When NaLi2As [Fm-3m, No. 225] is calculated with PET-OMat-S (machine-learned potential), the B0 is 33 GPa.